{"compound": "Si₃Ge (P-4m2) doped with gallium to 7.5×10²⁰ cm⁻³ (6.25% of the germanium sites)", "system": "ordered alloy, periodic neutral dopants on -42m-symmetry sites, pristine r2SCAN cell", "method": "r²SCAN", "remark": "not checked against measurements", "mean nearest-neighbour distance of gallium [Å]": 2.383, "shift of Ga away from its nominal lattice site [Å]": 0.00, "mean nearest-neighbour distance at the substitution site in the pristine host [Å]": 2.396}
{"compound": "Si₃Ge (P-4m2) doped with gallium to 3.8×10²⁰ cm⁻³ (3.12% of the germanium sites)", "system": "ordered alloy, periodic neutral dopants on -42m-symmetry sites, pristine r2SCAN cell", "method": "r²SCAN", "remark": "not checked against measurements", "mean nearest-neighbour distance of gallium [Å]": 2.379, "shift of Ga away from its nominal lattice site [Å]": 0.00, "mean nearest-neighbour distance at the substitution site in the pristine host [Å]": 2.396}
{"compound": "SiGe (F-43m) with Ga on 1.56% of the Si sites (3.7×10²⁰ cm⁻³)", "system": "ordered alloy, periodic array of neutral dopants, at the undoped r2SCAN lattice, site symmetry -43m", "method": "r²SCAN", "remark": "not checked against measurements", "mean nearest-neighbour distance of gallium [Å]": 2.415, "shift of Ga away from its nominal lattice site [Å]": 0.00, "mean nearest-neighbour distance at the substitution site in the pristine host [Å]": 2.402}
{"compound": "Ga-doped 4H-SiC (P6₃mc, 1.3×10²¹ cm⁻³, 2.78% of Si sites substituted)", "system": "periodic array of neutral dopants, site beside 4 C (hexagonal), at the undoped r2SCAN lattice, site symmetry 3m", "method": "r²SCAN", "remark": "not checked against measurements; another form is close in energy, and other methods may prefer it", "mean nearest-neighbour distance of gallium [Å]": 1.997, "min. NN distance of Ga [Å]": 1.985, "max. Ga NN distance [Å]": 2.001, "shift of Ga away from its nominal lattice site [Å]": 0.02, "mean nearest-neighbour distance at the substitution site in the pristine host [Å]": 1.888, "mean stress-free linear lattice strain [%]": 0.189}